{"formula": "intermetallic BaAg₄In₆", "sg": "P-6m2, #187", "xc": "r2SCAN", "DOS at E_F [per eV per atom]": 0.35}
{"formula": "intermetallic Hf₂ZrMo", "sg": "P4/mmm, #123", "xc": "r2SCAN", "R(450 nm) [%]": 43, "R(550 nm) [%]": 49, "R(633 nm) [%]": 55, "R(650 nm) [%]": 55}
{"formula": "RhIrB (rhodium iridium boride)", "sg": "P2₁/m, #11", "xc": "r2SCAN", "remark": "metallic, and in good metals electrons carry most of the heat", "Pugh ratio (K/G)": 2.59, "longitudinal sound velocity v_L [km s⁻¹]": 5.28, "shear wave velocity [km s⁻¹]": 2.66, "average sound velocity [km s⁻¹]": 2.99, "Debye temperature θ_D [K]": 391, "minimal lattice thermal conductivity (k_min) [W/m·K]": 1.1}
{"formula": "intermetallic V₆NiPt", "sg": "Pm-3, #200", "xc": "r2SCAN", "ε_1 at 633 nm": -12, "imaginary relative permittivity (2nk) at 633 nm": 43}
{"formula": "ordered Cs₁.₅Rb₀.₅MnI₄", "sg": "P-3m1, #164", "xc": "r2SCAN+U+rVV10", "mean Bader charge on cesium atoms [e]": 0.86, "mean Bader charge on rubidium atoms [e]": 0.79, "mean Bader charge on manganese atoms [e]": 1.17, "mean Bader charge on iodine atoms [e]": -0.72}
{"formula": "C₈H₁₂O₂S", "sg": "P2₁, #4", "xc": "r2SCAN+rVV10", "effective mass of electrons along the crystallographic b axis [m0]": 3.0, "CB effective mass m_e* at 10° from the a* direction [m0]": 5.3, "effective electron mass at 10° to the c direction [m0]": 6.6}
{"formula": "CuAu-type CuInTe₂", "xc": "r2SCAN+rVV10", "mean Bader charge on copper atoms [e]": 0.21, "mean Bader charge on indium atoms [e]": 0.80, "mean Bader charge on tellurium atoms [e]": -0.51}
{"formula": "Ag2SiTeS4", "sg": "P1", "xc": "r2SCAN+rVV10", "occupation n_4d per Ag atom": 9.8, "Ag 4d-band center vs. VBM (occupied states) [eV]": -3.28, "occupation n_3p per Si atom": 2.2, "occupation n_5s per Te atom": 1.9, "Te 5s-band center vs. VBM (occupied states) [eV]": -10.96, "occupation n_5p per Te atom": 3.6}